First-principles data

tetragonal BiIn4Sb3 [#107] (under 0.5 GPa) was studied in r²SCAN-L, where its cell volume per atom equals 29.8 Å³ per atom.